DFT results

Formula & Symmetry & Case & measured & Functional & Result \\
\hline
Sn$_{5}$Ge$_{7}$ & P3, #143 & indium substituting for germanium (In$_\text{Ge}$) (next to 4 Sn), 1 of 21 replaced & - & DFT-r2SCAN & substitution energy 0.53 eV \\
Mg2AgAlSe4 & I-42m & (100) surface, 11.9 Å film & - & DFT-HSE06 & mean distance to the nearest neighbour 2.430 Å; distance between the film's outermost nuclei 12.23 Å; shortest distance between two atoms 2.308 Å \\
VP$_{2}$O$_{7}$ & P1, #1 & neutral oxygen monovacancy (v$_\text{O}$) (site 1 of 4), supercell size: 40 atoms, reference: pure elements & - & DFT-HSE06 & formation energy 2.18 eV \\
Ti$_{3}$CoS$_{6}$ & R-3, #148 & (11-20) surface, film thickness 5.7 Å & bulk Co0.3333TiS2 (alloy): band gap 0 eV (a metal, no gap) & DFT-HSE06 & calculated band gap 0.00 eV \\
Ni$_{2}$Cu$_{13}$ & P-1, #2 & (010) surface, film thickness 10.7 Å & - & DFT-r2SCAN & mean distance to the nearest neighbour 2.458 Å; distance between the film's outermost nuclei 9.479 Å; shortest distance between two atoms 2.431 Å \\
PtTa2Se6 & - & sheet & - & r2SCAN-L & density of states within about 0.4 eV of the Fermi level 0.167 states/eV per atom \\
Co3Ni2Cu2 & R3m & Ir substituting for Co (next to 9 Co and 3 Ni), 8.33% Ir & - & DFT-r2SCAN & density of states within about 0.4 eV of the Fermi level 0.818 states/eV per atom; spin polarisation near the Fermi level -61.06 %; net spin moment of the cell 26.48 μB; largest spin moment on one atom 1.953 μB \\
Zr$_{2}$BiO$_{2}$ & I4/mmm, #139 & (101) surface, film thickness 7.1 Å & - & DFT-r2SCAN & electron affinity 2.46 eV \\
iridium trioxide & R-3c, #167 & - & - & DFT-r2SCAN & density of states within about 0.4 eV of the Fermi level 0.523 states/eV per atom \\
GaAl6P6As & R3m & - & - & HISS & calculated widest gap near the Fermi level 2.337 eV; calculated gap between filled and empty levels 2.337 eV \\
D022 TaPd$_{3}$ & I4/mmm, #139 & yttrium substituting for palladium (Y$_\text{Pd}$) (site 2 of 2), 1 of 27 replaced & - & r2SCAN+D3(BJ) & density of states within about 0.4 eV of the Fermi level 0.483 states/eV per atom \\
Sc$_{4}$Pt$_{2}$CuZn & R-3m, #166 & (11-20) surface, film thickness 11.5 Å & - & DFT-r2SCAN & calculated band gap 0.00 eV \\